First-principles data

## gaseous InMe2(NHtBu), name: (tert-butylamido)dimethylindium
ωB97X-D3(BJ) results
Hirshfeld charge on the In atom: 0.58 e
Hirshfeld charge on each methyl ligand: -0.19 e
Hirshfeld charge on the tert-butylamido ligand: -0.22 e

## zinc-blende gallium(III) phosphide, V_P-V_Ga pair, charge -3, spin 1/2, about Cs symmetry, nucleus: P with 4 Ga at 2.35 to 2.39 Å, 2.39 Å from the atom with the most spin, mean of 2 alike
PBEsol on HSE06 geometries results
net spin on the atom (in its Voronoi cell): 0.056 electrons

## bare m-HfO2(-111) surface, ordered monolayer of the phosphonic acid C10H6F17O3P (R-PO(OH)2 → RPO3H* + H*, R = 1H,1H,2H,2H-perfluorodecyl, H* on a surface anion), 2.29 × 10¹⁴ molecules/cm², 1 per cell
rev-vdW-DF2 results
remark: this kind of calculation missed its lab check; protons moved, so the layer isn't quite the equation's product
monolayer thickness (from the uncoated surface's top atom to the molecules', not counting H): 10.4 Å

## wurtzite ZnO with 50% Mg on the cation sublattice, the Mg atoms occupying only every other basal plane, stress: 0, cell: Zn24Mg24O48, polarization reversal path: lowest found without constraints, formula units switched: 48
r2SCAN meta-GGA results
remark: not checked against measurements; its saddle is one of uniform reversal
switching barrier: 39.6 meV per formula unit

## the reaction Al(EtCp)Cl2* → AlCl2* + (EtCp)* on Al/Co-terminated CoAl(110)
rev-vdW-DF2 results
remark: this method missed its lab check; the program warned about an electronic state
activation barrier from the adsorbed reactant: 0.59 eV
energy of the transition state relative to the gas-phase reactant: -2.66 eV

## Si-terminated NiSi2(111) slab carrying adsorbed Ni(CH3N(CH3)CHCH(CH3)O)
rev-vdW-DF2 results
net Bader charge on the adsorbate: -1.43 e
work function change on adsorption (one adsorbate per 1.15 nm²): -0.95 eV
highest harmonic wavenumber of the adsorbate: 3057 cm-1

## a parallel bilayer of HfS2 on H-MoTe2 in AbA CaB stacking, sites lettered from the bottom, anions in capitals, strained to a common lattice
DFT-LDA results
remark: not checked against measurements; rough, as the gap is nearly or fully closed
valence band maximum relative to the vacuum above: -5.528 eV
conduction band minimum relative to the vacuum above: -5.547 eV

## substitutional N on the O site in amorphous In-Ga-O (In:Ga = 2:1), O site originally coordinated by two Ga (1.85, 1.87 Å) and one In (2.30 Å), Fermi level at the CBM, referenced to ½N2 and ½O2
HSE06 (relaxed in HSE06) results
remark: a learned potential made the glass; not checked against measurements, and a related check on crystals missed; one site in one model; may include the glass's own relaxation; the glass itself moved as HSE06 relaxed it
formation energy (charge +1): 5.23 eV
formation energy (charge 0): 4.57 eV
formation energy (charge -1): 4.25 eV

## cubic boron nitride (BN) (F-43m), slip by 1/2[1-10] on the (111) plane, slip between the closely spaced atomic planes (glide set)
PBEsol on r2SCAN geometries results
remark: not checked against measurements
unstable stacking fault energy (relaxed only along the normal): 11770 mJ/m²

## dissociation of adsorbed IrF into adsorbed Ir and F on Ir(111) with 3.9 preadsorbed C atoms per nm², slab cell with a surface area of 1.03 nm²
rev-vdW-DF2 results
remark: this method puts whole depositions too far uphill; the search may have missed a lower arrangement of the layer
reaction energy (each species adsorbed separately): 1.37 eV

## amorphous In-Zn-O with In:Zn = 1:5, O atom (bonded to 1 In and 3 Zn at 1.92 to 2.25 Å) (the higher in coupling of 2 such), pristine, quenched model 1
r2SCAN meta-GGA results
remark: such values missed their lab check; a learned potential made the glass
quadrupole coupling C_Q of ¹⁷O: -1.60 MHz
field-gradient asymmetry η: 0.27

## reaction Mo(N(CH3)2)3* → Mo(N(CH3)2)2* + N(CH3)2* on Si-terminated tetragonal MoSi2(112)
rev-vdW-DF2 results
remark: the surface itself rearranges; the barrier may be too low, as DFT didn't follow the whole path
Mo-N distance in the transition state (breaking bond): 3.88 Å
magnitude of the transition state's imaginary frequency (rigid slab): 44 cm-1
net Bader charge on the adsorbate in the transition state: -1.70 e
zero-point correction to the forward barrier: -0.06 eV

## benzaldehyde adsorbed on TiN(111), with a full layer of NH in the places of the next N, coverage 1.08 per nm², intact
r2SCAN+rVV10 results
remark: an idealized termination
net Bader charge on the adsorbate: -0.20 e
work function change on adsorption: 0.50 eV

## amorphous AlOF, reaction Al(acac)* + F* + Sn(acac)2(g) → Al(acac)2* + SnF(acac)(g) at a top Al atom (originally bonded to 4 F and 2 O), in a rebuilt form of the surface, 1.39 nm² cell
rev-vdW-DF2//r2SCAN+rVV10 results
remark: not checked against measurements; a state may be metastable; one site of one small amorphous model
reaction energy of the ligand's uptake: 0.28 eV

## wurtzite AlN alloyed with Lu at 33.3% of the cation sites, (0001) monodomain film, in-plane biaxial strain +3%, a single quasi-random Al32Lu16N48 configuration
r2SCAN+rVV10 results
remark: not checked against measurements
elastic constant C11: 257 GPa
elastic constant C12: 119 GPa
elastic constant C13: 120 GPa
elastic constant C33: 184 GPa
elastic constant C44: 108 GPa

## gas-phase BBrI2 fragmenting into BI2 and atomic bromine
PBE0-D3(BJ)//ωB97X-D3(BJ) results
remark: not checked against measurements
bond dissociation energy at 0 K: 4.13 eV